Simulation summary

With GGA-PBEsol, we obtain for Sr2AuAg (space group P4/mmm, no. 123) a Debye temperature from elastic constants of 179.1 K.